Within DFT (LDA), HfMo2Si2C5 (space group P3m1) (on the lattice of TiMo2Si2C5) is found to have a near-Fermi-level density of states (DOS, window half-width ≈ 0.2 eV) of 0.346 states/eV per atom. BLaNTi (space group P4/nmm, tetragonal) (on the lattice of LaRuBN) was studied in DFT-r2SCAN, where its near-Fermi-level density of states (DOS, window half-width ≈ 0.2 eV) equals 0.756 states/eV per atom. Within DFT-HSE06, IrMo2Rh (space group P4/mmm, tetragonal) is found to have a near-Fermi-level density of states (DOS, window half-width ≈ 0.2 eV) of 0.394 states/eV per atom, a Fermi velocity averaged over the Fermi surface of 8.827 10⁵ m/s, an isotropic shear modulus μ (Hill approximation) of 192.0 GPa, an E_Hill of 482.3 GPa, a stiffness matrix element C11 of 486.3 GPa and a stiffness matrix element C12 of 287.7 GPa. CoNiSi2Zr (space group I-4m2, tetragonal) (+2% uniaxial strain along [001]) was studied in OFR2, where its near-Fermi-level density of states (DOS, window half-width ≈ 0.2 eV) equals 0.550 states/eV per atom, its spin polarisation near the Fermi level equals 17.49 %, its highest spin moment of any atom equals 0.584 μB, its energy difference ΔE with respect to the unstrained lattice equals 3.198 meV per atom and its uniaxial stress σ (positive in tension) equals 4.189 GPa. Within AM05, LuAuSi (space group P63mc) (on the lattice of LaAuSi) (remark: doubtful) is found to have a near-Fermi-level density of states (DOS, window half-width ≈ 0.2 eV) of 0.438 states/eV per atom. Within DFT-PBEsol, B4TiV (space group Immm, orthorhombic) is found to have a near-Fermi-level density of states (DOS, window half-width ≈ 0.2 eV) of 0.297 states/eV per atom, an isotropic shear modulus μ (Hill approximation) of 265.8 GPa, an E_Hill of 606.5 GPa, an orientationally averaged unscreened plasma frequency of 5.363 eV, a directionally averaged resistivity–mean free path product of 9.887 10⁻¹⁶ Ω m² and a Poisson's ratio (Hill) of 0.141. HfZn2Zr (space group P4/mmm, tetragonal) was studied in HISS, where its near-Fermi-level density of states (DOS, window half-width ≈ 0.2 eV) equals 0.209 states/eV per atom, its Fermi velocity averaged over the Fermi surface equals 4.122 10⁵ m/s, its isotropic shear modulus μ (Hill approximation) equals 62.47 GPa, its E_Hill equals 159.5 GPa, its Poisson's ratio (Hill) equals 0.277 and its polycrystalline P-wave velocity equals 4.700 km/s. Within DFT-HSE06, BeHMgSb (space group P3m1, trigonal) is found to have a near-Fermi-level density of states (DOS, window half-width ≈ 0.2 eV) of 0.096 states/eV per atom. CuO (space group P4_2/mmc, tetragonal) (+1.5% biaxial strain in the (100) plane) was studied in DFT-PBEsol, where its near-Fermi-level density of states (DOS, window half-width ≈ 0.2 eV) equals 0.565 states/eV per atom, its Fermi velocity averaged over the Fermi surface equals 2.923 10⁵ m/s, its energy difference ΔE with respect to the unstrained lattice equals 4.605 meV per atom and its average in-plane stress (tensile positive) equals 4.552 GPa. Within BEEF-vdW, CuInPdTi (space group F-43m, cubic) is found to have a near-Fermi-level density of states (DOS, window half-width ≈ 0.2 eV) of 0.552 states/eV per atom and a Fermi velocity averaged over the Fermi surface of 3.195 10⁵ m/s. Within LDA (VWN), PtIn2 (space group Fm-3m) (+1.5% shear strain between [110] and [001]) is found to have a near-Fermi-level density of states (DOS, window half-width ≈ 0.2 eV) of 0.387 states/eV per atom and a Fermi velocity averaged over the Fermi surface of 11.11 10⁵ m/s. Au2Ca2PSb (space group P3m1, trigonal) (at 4 GPa) was studied in HSEsol+SOC, where its near-Fermi-level density of states (DOS, window half-width ≈ 0.2 eV) equals 0.013 states/eV per atom. CsPtH2 (space group Cmcm) was studied in DFT-HSE06 (remark: doubtful: the k-mesh, or the interpolation on it, may be too coarse), where its near-Fermi-level density of states (DOS, window half-width ≈ 0.2 eV) equals 0.175 states/eV per atom. Within WC, Au2BiIn2Sb (space group P-4m2, tetragonal) is found to have a near-Fermi-level density of states (DOS, window half-width ≈ 0.2 eV) of 0.380 states/eV per atom. Be2P3Pb2Sb (space group C2, monoclinic) (on the lattice of Be2Sn2P3Sb) was studied in TASK, where its near-Fermi-level density of states (DOS, window half-width ≈ 0.2 eV) equals 0.046 states/eV per atom. Al3Ge (space group Pm-3m, cubic) was studied in PBEsol+D3(BJ), where its near-Fermi-level density of states (DOS, window half-width ≈ 0.2 eV) equals 0.432 states/eV per atom. GaP (space group P-6m2, hexagonal) was studied in DFT-r2SCAN, where its near-Fermi-level density of states (DOS, window half-width ≈ 0.2 eV) equals 0.356 states/eV per atom, its Fermi velocity averaged over the Fermi surface equals 11.22 10⁵ m/s and its energy difference ΔE with respect to the zincblende phase equals 665.0 meV per atom. Within DFT-PBEsol, CaMg6Y (space group P4/mmm, tetragonal) is found to have a near-Fermi-level density of states (DOS, window half-width ≈ 0.2 eV) of 0.784 states/eV per atom. Al3CoNiRu (space group P4mm, tetragonal) (-2% biaxial strain in the (001) plane) was studied in r²SCAN+rVV10, where its near-Fermi-level density of states (DOS, window half-width ≈ 0.2 eV) equals 0.347 states/eV per atom, its energy difference ΔE with respect to the unstrained lattice equals 11.14 meV per atom and its average in-plane stress (tensile positive) equals -7.600 GPa. Within LDA (VWN), Sc2CH2 (space group P-3m1, trigonal) (+0.5% biaxial strain in the (0001) plane) is found to have a near-Fermi-level density of states (DOS, window half-width ≈ 0.2 eV) of 0.152 states/eV per atom. Within DFT-HSE06, AgCuZr6 (space group Pm-3, cubic) is found to have a near-Fermi-level density of states (DOS, window half-width ≈ 0.2 eV) of 0.857 states/eV per atom. Nb3Zn (space group Pm-3m) was studied in WC, where its near-Fermi-level density of states (DOS, window half-width ≈ 0.2 eV) equals 1.261 states/eV per atom. CuRuZr4 (space group Cmmm, orthorhombic) (+1% biaxial strain in the (100) plane, other dimensions held) was studied in DFT-PBEsol, where its near-Fermi-level density of states (DOS, window half-width ≈ 0.2 eV) equals 0.652 states/eV per atom, its energy difference ΔE with respect to the unstrained lattice equals 3.408 meV per atom and its average in-plane stress (tensile positive) equals 2.878 GPa. Within rSCAN, Hf2S (space group P6_3/mmc, hexagonal) (+0.75% biaxial strain in the (0001) plane) is found to have a near-Fermi-level density of states (DOS, window half-width ≈ 0.2 eV) of 0.392 states/eV per atom, an energy difference ΔE with respect to the unstrained lattice of 1.245 meV per atom and an average in-plane stress (tensile positive) of 1.822 GPa.